| crystal | space group | theory | calculated band gap [eV] |
|---|---|---|---|
| AlO | Immm | r²SCAN0 | 3.59 |